Simulation summary

| Formula | Space group | System | Theory | Remark | Result |
|---|---|---|---|---|---|
| SrIr2In2 | I4/mmm | (100) surface, 4.5 Å thick layer | r2SCAN | doubtful | density of states within about 0.2 eV of the Fermi energy 0.585 states/eV per atom |
| KAg3Te2 | C2/m | (100) surface, 15.7 Å thick layer | PBEsol | - | electron affinity (EA) 3.72 eV |
| hexagonal mercury(II) oxide | - | manganese-on-mercury substitution (MnHg), substituted fraction x = 1/12 | BEEF-vdW | doubtful: it includes the strain energy of another functional's geometry | ΔE_sub -2.27 eV |
| In8N5As3 | P3m1 | neutral vacant nitrogen site (VN) (site 1 of 5), periodic cell with 48 atoms | r2SCAN | - | average outward movement of the atoms coordinating the defect site -0.104 Å; maximum host-atom displacement 0.813 Å |
| MnFe3 | P4/mmm | - | r2SCAN | - | density of states within about 0.2 eV of the Fermi energy 0.581 states/eV per atom; mean Fermi velocity ⟨v_F⟩ 3.253 10⁵ m/s; spin polarisation of the electronic states near the Fermi level 26.11 %; maximum atom-resolved spin moment 2.625 Bohr magnetons |
| LaIr | P63/mmc | - | vdW-DF-cx | doubtful: it includes the strain energy of another functional's geometry | ΔH_f -0.60 eV atom⁻¹ |
| NiAu | P4/nmm | (001) surface, 13.9 Å thick layer | EAM (force field) | - | surface energy per unit area 1.05 J m-2 |
| Mg3Sc2Co2 | P2/m | - | r2SCAN | - | density of states within about 0.4 eV of the Fermi energy 0.693 states/eV per atom |
| TiCoSi | P-62m | - | BEEF-vdW | - | density of states within about 0.4 eV of the Fermi energy 0.726 states/eV per atom |
| ordered MoSe0.75Te1.25 | Pm | - | HSE06@PBE | - | calculated max. energy gap near E_F 1.023 eV; calculated E_gap (HOMO-LUMO) 1.023 eV |
| SnTeS4 | C2/m | freestanding sheet, 1 monolayer | HSE06+D3 | - | avg. NN distance r_NN 2.580 Å; height difference Δz between the highest and lowest atoms 3.007 Å; unit-cell edge length a 3.705 Å; lattice parameter b 6.446 Å |
| Au3In2Bi2 | C2/m | - | PBEsol | without LO-TO splitting | ω_max(Γ) 133 cm^-1 |